First-principles data

crystal  space group  method  compression modulus [GPa]
TiTa₂W₃  P4/mmm  PET-OMAD-S (machine-learned potential)  213
Mg₂Zr₃TiO₁₀  Cm  PBEsol  153
strontium stannate  R3̄  PBEsol  118
Mg₂SeTe  P4/mmm  PET-OMat-S (machine-learned potential)  55
SrMgO2  P4/mmm  PBEsol  112
SrAuAg  P6̄m2  PET-OMat-S (machine-learned potential)  43
Hf₃GeO₈  P4̄3m  PET-OMAD-S (machine-learned potential)  240
Al2TeSBr2  P-1  MACE-MPA-0+D3(BJ) (machine-learned potential)  17
Ta₃Rh₅  Cmmm  BEEF-vdW  232
HfTaNbRu₃  P4mm  PBEsol  241
CuAl2-type Ta₂Ni  -  PET-OMAD-S (machine-learned potential)  201
Pt₃Ni₂Au  P4/mmm  PBEsol  240
Co₃Ga₂B₂  Cmmm  PBEsol  203
RbNa2P  Pmmn  AM05  16
CdZn₃Se₂STe  Cm  PBEsol  59
Ag₄CuGaAs  P4/mmm  PBEsol  102
LaMg₂Ag₄  I4/mmm  PET-OMAD-S (machine-learned potential)  64
CsYCdBr₆  P312  PBE0-1/3  12
Ti3W5  Im-3m  EAM (force field)  231
Ti₂CuAl₃  Cmmm  PBEsol  123
NiRhAl₂  P3m1  SevenNet-l3i5 (machine-learned potential)  118
Co3NiFe4  Im-3m  MACE-MPA-0 (machine-learned potential)  199
Cd₂HgZnTe₄  P3m1  Stillinger-Weber (force field)  46
cobalt monoboride  Cmcm  PET-OMAD-S (machine-learned potential)  308
BaCaAu₂  P4/mmm  HSE06  39
LuScO2BrCl  Pmm2  rVV10  38
YZr₃Al₈  R3m  PBEsol  110
Au₄Co₃  I4/mmm  PBEsol  185
LaPt₄Zn₂  I4/mmm  PET-OMat-S (machine-learned potential)  136
MgHfRuCu  F-43m  PET-MAD-S 1.6 (machine-learned potential)  130
CdTi₄SnC₂  P6̄m2  PBEsol  137
HgMgS2  P3m1  PBEsol  59